Calculated properties

Crystal  Space group  Case  Method  Remark  Result
Al3Ru2  I4/mmm  vacancy-mediated La diffusion, substituting for Al, as a complex with a vacant Al site  DFT (r2SCAN)  not checked against measurements; activation energies built on it missed their lab check  migration barrier (within the (001) plane) 2.71 eV; upper bound on the migration barrier (in all three dimensions) 4.71 eV; top of the highest hop in which the guest moves (above the lowest guest-vacancy pair) 2.71 eV
AlGa7As8  F-43m  Re at the Al position, ordered alloy, under the most favorable growth conditions for the defect, Δμ_Re = 0 eV and Δμ_Al = -1.09 eV relative to the elemental phases  r2SCAN with HSE06 band edges  not checked against measurements  formation energy with Fermi level at valence band top (charge +2) 2.04 eV; formation energy with Fermi level at valence band top (charge +1) 2.04 eV; formation energy with Fermi level at valence band top (charge 0) 2.36 eV; formation energy with Fermi level at valence band top (charge -1) 3.87 eV; formation energy with Fermi level at valence band top (charge -2) 5.75 eV; formation energy with Fermi level in mid gap 2.36 eV
reaction Sc(acac)3(g) + SiHCl3(g) → ScSi(s) + 9/2 C2H2(g) + 6 CO(g) + 5 H2(g) + 3 HCl(g)  -  acac: acetylacetonate  ωB97M(2) with measured sublimation enthalpies and rev-vdW-DF2's formation energy of the solid  the same calculation in ωB97M-V missed its lab check  reaction enthalpy at 298 K 23.04 eV
gas-phase electron-impact dissociative ionization TeH(NiPr2) + e⁻ → NiPr2⁺ (rearranged) + TeH + 2e⁻  -  -  ωB97M-V//ωB97X-D3(BJ)  not checked against measurements  thermochemical threshold energy at 0 K 6.17 eV
H2 adsorbed on the mixed aluminum/cobalt-terminated (110) face of CoAl already carrying 14.3 aluminum adatoms per square nanometer  -  periodic surface cell of 0.91 square nanometres  r2SCAN+rVV10//rev-vdW-DF2  the same calculation in rev-vdW-DF2 missed its lab check on clean surfaces; an adsorbed state may be short-lived; the slab's lower magnetic state isn't used  adsorption energy (negative if bound) -0.05 eV
excess Ni atom in non-crystalline Ta3N5  -  charge state +3, EF at midgap, averaged over the lowest-energy site of each cell  HSE06 on r2SCAN geometries  not checked against measurements; a learned potential made the glass  solution energy (against a free Ni atom) -4.25 eV
ZnGaInO4  P2/m  pair made of Si at the Ga position and N at the O position, ordered-cation model, O site with local environment Ga×2, Zn×2, mean 2.03 Å, N↑ − N↓ equivalent to 1 μB at q = +3 and 0 μB at q = +2  HISS  the pair isn't bound at some charges  mass-weighted displacement ΔQ between the charge states (+3/+2) 4.25 amu^½ Å; largest displacement of an atom between the charge states (+3/+2) 0.41 Å
Mg-decorated Σ3(111)/[1-10] coherent twin GB in fcc-Cu  -  GB solute coverage = 1.51 atoms nm⁻²  RPBE  the same calculation in r2SCAN missed its lab check; the solute's site lies off the boundary plane  segregation energy from its most stable site in bulk Cu (negative if bound) (most stable site) 0.00 eV